compound, system, method, remark, result
amorphous oxide with a metal composition of In:Ga:Zn = 2:1:1, "In atom (bonded to 6 O; 3.91 Å from the defect) at an O vacancy holding one H (charge -1; as H on metal; the missing O was bonded to 2 In and 1 Ga; nearest metals In at 1.9 Å, Ga at 2.1 Å, In at 2.3 Å, Zn at 2.7 Å and Zn at 3.2 Å)", r2SCAN, "such values missed their lab check, which had only other elements; a learned potential made the glass; it may ionize in a larger cell; metals trap two of the electrons, and in HSE06 such forms are almost never as stable as charge +1", quadrupole coupling constant C_Q of ¹¹⁵In -196 MHz; quadrupolar asymmetry parameter η_Q 0.59
low-density non-crystalline InGaZnO4 (mass density 5.53 g/cm³), "In atom (bonded to 6 O; to 5 O without the defect; 2.69 Å from the defect) at interstitial H (charge -1; as a hydroxyl; nearest metals In at 2.5 Å, In at 2.7 Å, Ga at 2.9 Å, In at 3.0 Å and Ga at 3.0 Å)", HSE06 on r²SCAN geometries, "such values missed their lab check, which had only other elements; a learned potential made the glass; it may ionize in a larger cell; metals trap two of the electrons, and in HSE06 such forms are almost never as stable as charge +1", quadrupole coupling constant C_Q of ¹¹⁵In -332 MHz
amorphous oxide with a metal composition of In:Ga:Zn = 1:2:1, "In atom (bonded to 7 O; to 6 O without the defect; 2.63 Å from the defect) at interstitial H (charge -1; as a hydroxyl; nearest metals Ga at 2.5 Å, Ga at 2.6 Å, Ga at 2.6 Å, Ga at 2.6 Å and In at 2.6 Å)", r2SCAN, "such values missed their lab check, which had only other elements; a learned potential made the glass; metals trap two of the electrons, and in HSE06 such forms are almost never as stable as charge +1", quadrupole coupling constant C_Q of ¹¹⁵In 238 MHz; quadrupolar asymmetry parameter η_Q 0.58
amorphous oxide with a metal composition of In:Ga:Zn = 4:2:3, "In atom (bonded to 6 O; 2.63 Å from the defect) at interstitial H (charge +1; as a hydroxyl; nearest metals Zn at 2.4 Å, In at 2.5 Å, Zn at 2.5 Å, In at 2.6 Å and In at 2.6 Å)", r2SCAN, "such values missed their lab check, which had only other elements; a learned potential made the glass", quadrupole coupling constant C_Q of ¹¹⁵In -137 MHz; quadrupolar asymmetry parameter η_Q 0.66
amorphous oxide with a metal composition of In:Ga:Zn = 5:1:6, "In atom (bonded to 6 O; 2.59 Å from the defect) at an O vacancy holding two H (charge +2; as one H on metal and a hydroxyl; the missing O was bonded to 2 In and 1 Ga; nearest metals Ga at 1.7 Å, In at 2.1 Å, Zn at 3.2 Å, In at 3.3 Å and Zn at 3.4 Å)", HSE06 on r²SCAN geometries, "such values missed their lab check, which had only other elements; a learned potential made the glass", quadrupole coupling constant C_Q of ¹¹⁵In -184 MHz
amorphous oxide with a metal composition of In:Ga:Zn = 10:1:1, "In atom (neighbours O at 2.07, 2.22, 2.26, 2.29 and 2.30 Å; H at 1.81 Å; nearest metal In at 3.14 Å; 1.81 Å from the defect) at an O vacancy holding two H (charge 0; as two H on metals; the missing O was bonded to 4 In; nearest metals In at 2.1 Å, In at 2.2 Å, In at 2.3 Å, In at 2.3 Å and In at 3.4 Å)", r2SCAN, "such values missed their lab check, which had only other elements; a learned potential made the glass", quadrupole coupling constant C_Q of ¹¹⁵In -311 MHz; quadrupolar asymmetry parameter η_Q 0.59
In2O3 (amorphous), "In atom (bonded to 5 O; to 6 O without the defect; 2.70 Å from the defect) at an O vacancy holding two H (charge 0; as two H on metals; the missing O was bonded to 4 In; nearest metals In at 2.1 Å, In at 2.4 Å, In at 2.7 Å, In at 2.8 Å and In at 3.5 Å)", LAK on r²SCAN geometries, "such values missed their lab check, which had only other elements; a learned potential made the glass; includes a lasting rearrangement of the glass", quadrupole coupling constant C_Q of ¹¹⁵In 203 MHz
amorphous oxide with a metal composition of In:Ga:Zn = 1:3:2, "In atom (bonded to 5 O; 2.63 Å from the defect) at interstitial H (charge -1; as a hydroxyl; nearest metals Zn at 2.6 Å, In at 2.6 Å, In at 2.7 Å, Ga at 3.0 Å and Ga at 3.1 Å)", r2SCAN, "such values missed their lab check, which had only other elements; a learned potential made the glass; metals trap two of the electrons, and in HSE06 such forms are almost never as stable as charge +1", quadrupole coupling constant C_Q of ¹¹⁵In -439 MHz; quadrupolar asymmetry parameter η_Q 0.46
amorphous oxide with a metal composition of In:Ga:Zn = 3:1:2, "In atom (bonded to 5 O at 2.07 to 2.23 Å) (the higher in coupling of 2 such), defect-free quenched configuration #2", r2SCAN, "such values missed their lab check, which had only other elements; a learned potential made the glass", quadrupole coupling constant C_Q of ¹¹⁵In 327 MHz; quadrupolar asymmetry parameter η_Q 0.46
amorphous In-Ga-Zn oxide (In:Ga:Zn = 3:1:1), "In atom (bonded to 5 O at 2.05 to 2.28 Å), defect-free, quenched sample 3", LAK on r²SCAN geometries, "such values missed their lab check, which had only other elements; a learned potential made the glass; the sign means little, as η is near 1", quadrupole coupling constant C_Q of ¹¹⁵In -229 MHz
amorphous oxide with a metal composition of In:Ga:Zn = 4:1:1, "In atom (neighbours O at 2.13, 2.15, 2.17 and 2.24 Å; H at 1.77 Å; nearest metal In at 3.08 Å; 1.77 Å from the defect) at interstitial H (charge -1; as H on metal; nearest metals In at 1.8 Å, In at 2.5 Å, In at 2.9 Å, Zn at 3.3 Å and Zn at 3.5 Å)", HSE06 on r²SCAN geometries, "such values missed their lab check, which had only other elements; a learned potential made the glass; usually not the lowest form at this charge; includes a lasting rearrangement of the glass", quadrupole coupling constant C_Q of ¹¹⁵In -314 MHz; quadrupolar asymmetry parameter η_Q 0.87
a-In-Ga-O (cation ratio In:Ga = 3:1), "In atom (bonded to 5 O; 2.60 Å from the defect) at interstitial H (charge -1; as a hydroxyl; nearest metals In at 2.4 Å, In at 2.5 Å, In at 2.6 Å, Ga at 2.9 Å and In at 2.9 Å)", HSE06 on r²SCAN geometries, "such values missed their lab check, which had only other elements; a learned potential made the glass; it may ionize in a larger cell; metals trap two of the electrons, and in HSE06 such forms are almost never as stable as charge +1", quadrupole coupling constant C_Q of ¹¹⁵In -193 MHz
a-In-Ga-O (cation ratio In:Ga = 1:5), "In atom (bonded to 6 O at 2.00 to 2.57 Å), defect-free quenched configuration #2", r²SCAN with semicore states, "such values missed their lab check, which had only other elements; a learned potential made the glass", quadrupole coupling constant C_Q of ¹¹⁵In -456 MHz
amorphous oxide with a metal composition of In:Ga:Zn = 3:2:1, "In atom (bonded to 5 O; 2.98 Å from the defect) at an O vacancy (charge +2; the missing O was bonded to 2 In and 2 Ga; nearest metals In at 2.2 Å, Ga at 2.2 Å, Ga at 2.3 Å, In at 2.4 Å and In at 3.0 Å)", r2SCAN, "such values missed their lab check, which had only other elements; a learned potential made the glass; includes a lasting rearrangement of the glass; the sign means little, as η is near 1", quadrupole coupling constant C_Q of ¹¹⁵In 268 MHz; quadrupolar asymmetry parameter η_Q 0.99
a-In-Zn-O (cation ratio In:Zn = 5:1), "In atom (bonded to 7 O; to 6 O without the defect; 3.97 Å from the defect) at an O vacancy holding two H (charge +2; as one H on metal and a hydroxyl; the missing O was bonded to 3 In; nearest metals In at 2.1 Å, In at 2.1 Å, In at 2.3 Å, In at 3.4 Å and In at 3.6 Å)", HSE06 on r²SCAN geometries, "such values missed their lab check, which had only other elements; a learned potential made the glass; includes a lasting rearrangement of the glass", quadrupole coupling constant C_Q of ¹¹⁵In 121 MHz
amorphous oxide with a metal composition of In:Ga:Zn = 5:1:3, "In atom (bonded to 5 O; 3.59 Å from the defect) at an O vacancy holding two H (charge +2; as one H on metal and a hydroxyl; the missing O was bonded to 3 In and 1 Zn; nearest metals In at 2.1 Å, In at 2.1 Å, In at 2.6 Å, Zn at 2.7 Å and In at 3.6 Å)", LAK on r²SCAN geometries, "such values missed their lab check, which had only other elements; a learned potential made the glass; includes a lasting rearrangement of the glass", quadrupole coupling constant C_Q of ¹¹⁵In -164 MHz
a-In-Ga-O (cation ratio In:Ga = 2:1), "In atom (bonded to 5 O at 2.02 to 2.22 Å), defect-free quenched configuration #1", HSE06 on r²SCAN geometries, "such values missed their lab check, which had only other elements; a learned potential made the glass", quadrupole coupling constant C_Q of ¹¹⁵In 298 MHz
a-In-Zn-O (cation ratio In:Zn = 1:1), "In atom (bonded to 5 O at 1.99 to 2.23 Å), defect-free quenched configuration #1", r2SCAN, "such values missed their lab check, which had only other elements; a learned potential made the glass", quadrupole coupling constant C_Q of ¹¹⁵In -258 MHz; quadrupolar asymmetry parameter η_Q 0.11
amorphous oxide with a metal composition of In:Ga:Zn = 2:1:2, "In atom (with a share of the trapped electrons; neighbours O at 2.15, 2.18 and 2.46 Å; nearest metal In at 2.81 Å; 2.0 Å from the defect) at an O vacancy (charge 0; the missing O was bonded to 2 In and 2 Zn; nearest metals In at 2.0 Å, In at 2.2 Å, Zn at 2.6 Å, Zn at 3.1 Å and In at 3.7 Å)", r2SCAN, "such values missed their lab check, which had only other elements; a learned potential made the glass; it may ionize in a larger cell", quadrupole coupling constant C_Q of ¹¹⁵In -368 MHz; quadrupolar asymmetry parameter η_Q 0.61
amorphous In-Ga-Zn oxide (In:Ga:Zn = 1:3:6), "In atom (bonded to 5 O at 2.04 to 2.25 Å), defect-free, quenched sample 4", LAK on r²SCAN geometries, "such values missed their lab check, which had only other elements; a learned potential made the glass", quadrupole coupling constant C_Q of ¹¹⁵In 239 MHz